Crystal; System; Theory; Remark; Most stable defect charge state with the Fermi energy at the amorphous InGaZnO4 valence-band edge [e]; Stable charge state with the Fermi level at the conduction band minimum of a-InGaZnO4 [e]
Fe on Ga's site with added H near the interface of amorphous SiO2 on amorphous InGaZnO4 (model 2); 4.1 Å from interface 1 on the amorphous InGaZnO4 side; HSE06; "one site in one model; shallow levels aren't counted"; 2; 1
oxygen vacancy (V_O) close to the interface between amorphous Al2O3 and amorphous InGaZnO4; 2.5 Å from interface 2 on the amorphous InGaZnO4 side; HISS; "one site in one model; shallow levels aren't counted; a nearby site is lower; a lower state of another sort isn't counted; a lower structure may be missing"; 2; 0.00